{"formula": "non-crystalline SiO2 with 4.1 surface OH per nm²", "case": "reaction O-SiH3* + H2O → O-SiH2(OH)* + H2 (co-reactant's ligand exchange; following O-H* + SiH3(NiPr2) → O-SiH3* + HNiPr2; the grafted Si is bonded to one O of the surface), 1.45 nm² cell", "xc": "transition-state theory on r2SCAN+rVV10", "remark": "this method missed its lab check on barriers; one patch of a glass that a learned potential made", "log10 of the rate of crossing the barrier in s⁻¹ (from the gas at 1 Torr, per free site, 100 °C)": -5.0, "log10 of the rate of crossing the barrier in s⁻¹ (from the gas at 1 Torr, per free site, 200 °C)": -4.1, "log10 of the rate of crossing the barrier in s⁻¹ (from the gas at 1 Torr, per free site, 300 °C)": -3.4, "log10 of the rate of crossing the barrier in s⁻¹ (from the gas at 1 Torr, per free site, 400 °C)": -3.0, "log10 of the rate constant of crossing the barrier in s⁻¹ (from the adsorbed state, 100 °C)": -2.9, "log10 of the rate constant of crossing the barrier in s⁻¹ (from the adsorbed state, 200 °C)": -0.2}
{"formula": "Si(111):H with one H per top Si", "case": "etch step (*Si)3SiH + H2O(g) → (*Si)2SiH(OH) + *SiH (H2O breaking the Si-Si back bond), 1.15 nm² cell", "xc": "transition-state theory on HSE06-D3(BJ)//r2SCAN+rVV10", "remark": "r2SCAN+rVV10 missed its lab check on barriers", "log10 of the rate of crossing the barrier in s⁻¹ (from the gas at 1 Torr, per free site, 25 °C)": -26.2, "log10 of the rate of crossing the barrier in s⁻¹ (from the gas at 1 Torr, per free site, 250 °C)": -13.9, "log10 of the rate of crossing the barrier in s⁻¹ (from the gas at 1 Torr, per free site, 600 °C)": -7.2}